Compound, Space group, Case, Functional, Remark, Result
Cd₆Te₃S₂Se, "Cm, no. 8", -, DFT-PBE, doubtful: it includes the strain energy of another functional's geometry, enthalpy of formation -0.52 eV per atom
Mg₂SnSiN₄, "I4̄, no. 82", "V_Mg⁰ (site 1 of 2), supercell size: 32 atoms, reference: pure elements", DFT (LDA), -, ΔEf 6.19 eV
NaNbSe₂, "P6₃/mmc, no. 194", -, PET-OMAD-S+D3(BJ) (machine-learned potential), -, enthalpy of formation -1.06 eV per atom
InAuSb2, P3m1, "(11-20) surface, 4.3 Å film", DFT-PBEsol, -, DOS near EF (about ±0.2 eV) 0.769 states/eV per atom
YScIn₂AlN₅, "Imm2, no. 44", -, SevenNet-l3i5 (machine-learned potential), doubtful: the cell and its end members may not have kept one structure, formation energy referenced to the Imm2 phases of Sc₂In₂AlN₅ and Y₂In₂AlN₅ 1.970 meV atom⁻¹
(100) ordered Sn₀.₅Ge₀.₅O₂ surface, "Pmn2₁, no. 31", film thickness 7.7 Å, HSE06@PBE, -, E_vac − E_CBM 6.11 eV
(112̄0) Ga₂Al₃P₃As₂ surface, "R3m, no. 160", film thickness 7.9 Å, DFT-PBE, -, average nearest-neighbor distance 2.384 Å; extent of the slab's atomic coordinates along the surface normal 6.672 Å; min. internuclear distance 2.334 Å
V₂Al₅, "P4/mbm, no. 127", -, revPBE, doubtful: it includes the strain energy of another functional's geometry, enthalpy of formation -0.20 eV per atom
WMoSe2S2, P3m1, "neutral W vacancy (next to 6 S), 36-atom cell", GFN1-xTB (tight binding), doubtful: it relaxed to a cell whose proportions differ from the given one's by over 8%, calculated highest occupied to lowest unoccupied eigenvalue gap 0.069 eV
InAlS3, R32, "Ge substituting for Al, 1 in 6", DFT-PBE, doubtful, net μ_spin per cell 0.224 μB; highest spin moment of any atom 0.034 μB
Pt, Fm-3m, "neutral H interstitial, 27-atom cell", AM05, -, DOS near EF (about ±0.4 eV) 1.479 states/eV per atom
LuThAl₆, "P6̄m2, no. 187", "Lu_Al⁰ (12-fold site), 24-atom supercell", r2SCAN+SOC, -, DOS near EF (about ±0.4 eV) 0.374 states/eV per atom
(010) TiSiN₂O surface, "Cc, no. 9", film thickness 11.6 Å, DFT-HSE06, -, "calculated direct gap Eg,dir 3.063 eV"
Bi₂InSbSe₆, "Cm, no. 8", -, mBJ, -, calculated band gap Eg 0.90 eV
PtPdGe₂, "Pmn2₁, no. 31", -, DFT-PBEsol, -, DOS near EF (about ±0.4 eV) 0.280 states/eV per atom
HfZrN₂I₂, "R3m, no. 160", "2D sheet, thickness of 2 layers", PBE+D3(BJ), doubtful, E_vac − E_CBM 4.17 eV
Ga₃Al₃As₃Sb₂P, "P31m, no. 157", -, DFT-r2SCAN, -, mean atomic volume 24.3 Å3/atom
WMoO6, P4mm, "neutral Mo-on-W antisite, 32-atom cell, from the pure elements", PET-OMAD-S (machine-learned potential), -, ΔEf 0.91 eV
Sb₂Se₂Te, "R3m, no. 160", "2D sheet, thickness of 3 layers", r2SCAN+rVV10, doubtful, E_vac − E_CBM 4.19 eV
indium bismuthide (InBi), "P6₃/mmc, no. 194", "(101̄0) face, film thickness 3.6 Å", PBE+D3(BJ), -, work function φ 4.19 eV
(112̄0) In₄AlP₃As₂ surface, "R3m, no. 160", film thickness 4.1 Å, DFT (LDA), -, calculated band gap Eg 1.65 eV
(110) YScN₂ surface, "P4/mmm, no. 123", film thickness 11.8 Å, DFT-PBE, -, surface energy 0.91 J/m²
GST124 (GeSb₂Te₄), "R3m, no. 160", "2D sheet, layer number N = 1", rev-vdW-DF2, -, average nearest-neighbor distance 2.979 Å; thickness d from the bottommost to the topmost atom 11.14 Å; cell parameter a 4.236 Å
(112̄0) AlB2-type ThAl₂ surface, -, film thickness 8.8 Å, r2SCAN+rVV10, -, calculated band gap Eg 0.00 eV